First-principles data

amorphous oxide with a metal composition of In:Ga:Zn = 1:3:2, O atom (bonded to 2 Ga and 1 Zn; 3.44 Å from the defect) at interstitial H (charge +1; as a hydroxyl; nearest metals Zn at 2.5 Å, In at 2.7 Å, Zn at 2.8 Å, Ga at 3.0 Å and Zn at 3.0 Å) by DFT-r2SCAN (remark: such values missed their lab check; a learned potential made the glass) => quadrupole coupling C_Q of ¹⁷O 4.21 MHz, field-gradient asymmetry η 0.19
InGaZnO4 (amorphous, quench rate = 270 K/ps), O atom (bonded to 1 In and 2 Ga; to 2 In and 2 Ga without the defect; 3.89 Å from the defect) at an O vacancy holding one H (charge +1; as H on metal; the missing O was bonded to 1 In, 1 Ga and 2 Zn; nearest metals Ga at 1.9 Å, Zn at 2.4 Å, Zn at 2.5 Å, In at 2.8 Å and Ga at 3.3 Å) by DFT-r2SCAN (remark: such values missed their lab check; a learned potential made the glass) => quadrupole coupling C_Q of ¹⁷O 4.64 MHz, field-gradient asymmetry η 0.23
amorphous oxide with a metal composition of In:Ga:Zn = 2:2:1, O atom (of a hydroxyl; neighbours Zn at 2.07 Å (which has 4 O), In at 2.22 Å (5 O), In at 2.32 Å (6 O); H at 0.969 Å; 0.97 Å from the defect) at interstitial H (charge -1; as a hydroxyl; nearest metals Zn at 2.4 Å, Zn at 2.5 Å, In at 2.8 Å, In at 2.9 Å and In at 2.9 Å) by LAK on r²SCAN geometries (remark: such values missed their lab check; a learned potential made the glass; metals trap two of the electrons, and in HSE06 such forms are almost never as stable as charge +1; includes a lasting rearrangement of the glass) => quadrupole coupling C_Q of ¹⁷O -6.44 MHz, field-gradient asymmetry η 0.12
amorphous oxide with a metal composition of In:Ga:Zn = 4:2:3, O atom (bonded to 2 In and 2 Zn at 2.02 to 2.26 Å), defect-free, quenched sample 3 by HSE06 on r²SCAN geometries (remark: such values missed their lab check; a learned potential made the glass) => quadrupole coupling C_Q of ¹⁷O -1.52 MHz